DFT results

the gas-phase dissociative electron attachment e⁻ + Sb(vinyl) → Sb⁻ + C2H3 was studied in PBE0-D3(BJ)//ωB97X-D3(BJ) (remark: not checked against measurements), where its thermodynamic threshold energy at 0 K equals 1.46 eV.
Within CCSD(T)//ωB97X-D3(BJ), the gas-phase dissociative ionization e⁻ + AlMe2(NH3) → AlMe(NH3)⁺ + CH3 + 2 e⁻ (remark: not checked against measurements) is found to have a thermodynamic threshold energy at 0 K of 8.62 eV.
Within r²SCAN-D4//ωB97X-D3(BJ), gas-phase negative ion formation via e⁻ + HfCl2Br2 → HfCl2Br⁻ + Br (remark: not checked against measurements) is found to have a thermodynamic threshold energy at 0 K of 3.46 eV.
electron ionization of gaseous C2F5CH2OH with neutral loss of C2F5 to leave CH2OH⁺ and 2 free electrons (parent molecule: 2,2,3,3,3-pentafluoro-1-propanol) was studied in PBE0-D3(BJ)//ωB97X-D3(BJ), where its thermodynamic threshold energy at 0 K equals 11.37 eV.
Within CCSD(T)//ωB97X-D3(BJ), the gas-phase dissociative electron attachment e⁻ + GaH2(NH2) → GaH2 + NH2⁻ (remark: not checked against measurements) is found to have a thermodynamic threshold energy at 0 K of 3.32 eV.
the gas-phase ion-pair formation e⁻ + SiH2(NHtBu)2 → SiH(NHtBu)2⁺ + H⁻ + e⁻ was studied in ωB97M-V//ωB97X-D3(BJ) (remark: not checked against measurements), where its thermodynamic threshold energy at 0 K equals 8.36 eV.
Within B2GP-PLYP-D3(BJ)//ωB97X-D3(BJ), the gas-phase dissociative ionization e⁻ + HfCpH → HfCp + H⁺ + 2 e⁻ (remark: not checked against measurements; a ground state's spin is unsure; a structure keeps a stray imaginary mode; spin-contaminated) is found to have a thermodynamic threshold energy at 0 K of 16.61 eV.
Within B2GP-PLYP-D3(BJ)//ωB97X-D3(BJ), the OH⁻ + In(OH) fragmentation channel in DEA to gaseous In(OH)2 (remark: not checked against measurements) is found to have a thermodynamic threshold energy at 0 K of -0.08 eV.
the gas-phase dissociative electron attachment e⁻ + MoOClBr → MoClBr⁻ + O was studied in r²SCAN-D4//ωB97X-D3(BJ) (remark: not checked against measurements), where its thermodynamic threshold energy at 0 K equals 4.33 eV.
the gas-phase dissociative electron attachment e⁻ + Ta(NtBu)(NEtMe)2 → Ta(NtBu)(NEtMe)⁻ + NEtMe was studied in B2GP-PLYP-D3(BJ)//ωB97X-D3(BJ) (remark: not checked against measurements), where its thermodynamic threshold energy at 0 K equals 3.45 eV.
Within r²SCAN-D4//ωB97X-D3(BJ), the gas-phase dissociative electron attachment e⁻ + ScCl2(OMe) → ScCl(OMe)⁻ + Cl (remark: not checked against measurements) is found to have a thermodynamic threshold energy at 0 K of 4.36 eV.
the gas-phase dissociative ionization e⁻ + GaF(OH)2 → Ga(OH)2⁺ + F + 2 e⁻ was studied in ωB97M-V//ωB97X-D3(BJ) (remark: not checked against measurements), where its thermodynamic threshold energy at 0 K equals 13.07 eV.
the gas-phase dissociative electron attachment e⁻ + BH(NMe2) → BH⁻ + NMe2 was studied in ωB97M-V//ωB97X-D3(BJ) (remark: not checked against measurements), where its thermodynamic threshold energy at 0 K equals 4.44 eV.
the gas-phase dissociative electron attachment e⁻ + GeF4(NHMe2) → GeF3(NHMe2)⁻ (as loosely held pieces) + F was studied in PBE0-D3(BJ)//ωB97X-D3(BJ) (remark: not checked against measurements), where its thermodynamic threshold energy at 0 K equals 2.00 eV.
the reaction SiF2Cl(g) + e⁻ → SiFCl(g) + F⁻(g) was studied in CCSD(T)//ωB97X-D3(BJ) (remark: not checked against measurements), where its thermodynamic threshold energy at 0 K equals 1.24 eV.
the gas-phase dissociative electron attachment e⁻ + RhCp(PMe3) → Rh(PMe3)⁻ + Cp was studied in PBE0-D3(BJ)//ωB97X-D3(BJ) (remark: not checked against measurements; a ground state's spin is unsure), where its thermodynamic threshold energy at 0 K equals 2.72 eV.
the gas-phase dissociative ionization e⁻ + Re(OH) → Re⁺ + OH + 2 e⁻ was studied in ωB97M-V//ωB97X-D3(BJ) (remark: not checked against measurements; unsure, as CCSD(T) disagrees; includes a large, rough spin-orbit shift), where its thermodynamic threshold energy at 0 K equals 11.50 eV.
Within PBE0-D3(BJ)//ωB97X-D3(BJ), the gas-phase dissociative ionization e⁻ + Mg(thd) → Mg + thd⁺ (rearranged) + 2 e⁻ (thd: 2,2,6,6-tetramethyl-3,5-heptanedionato) (remark: not checked against measurements) is found to have a thermodynamic threshold energy at 0 K of 9.54 eV.
Within CCSD(T)//ωB97X-D3(BJ), the gas-phase ion-pair formation e⁻ + GaH2(OMe) → GaH2⁺ + OCH3⁻ + e⁻ (remark: not checked against measurements) is found to have a thermodynamic threshold energy at 0 K of 9.59 eV.
Within B2GP-PLYP-D3(BJ)//ωB97X-D3(BJ), the gas-phase dissociative electron attachment e⁻ + MoOCl(OiPr) → MoOCl + OiPr⁻ (remark: not checked against measurements) is found to have a thermodynamic threshold energy at 0 K of 2.58 eV.
Within B2GP-PLYP-D3(BJ)//ωB97X-D3(BJ), the gas-phase dissociative ionization e⁻ + GeH2(thf) → GeH2⁺ (as loosely held pieces) + THF + 2 e⁻ (thf: tetrahydrofuran) (remark: not checked against measurements) is found to have a thermodynamic threshold energy at 0 K of 9.56 eV.
the gas-phase dissociative ionization e⁻ + SiI(OMe) → SiI⁺ + OCH3 + 2 e⁻ was studied in CCSD(T)//ωB97X-D3(BJ) (remark: not checked against measurements), where its thermodynamic threshold energy at 0 K equals 11.86 eV.
Within ωB97M-V//ωB97X-D3(BJ), the gas-phase dissociative ionization e⁻ + POF3 → POF2 + F⁺ + 2 e⁻ (remark: not checked against measurements) is found to have a thermodynamic threshold energy at 0 K of 23.48 eV.
Within r²SCAN-D4//ωB97X-D3(BJ), the gas-phase ion-pair formation e⁻ + WCp(NO) → W(NO)⁺ + Cp⁻ + e⁻ (remark: not checked against measurements; a ground state's spin is unsure) is found to have a thermodynamic threshold energy at 0 K of 10.58 eV.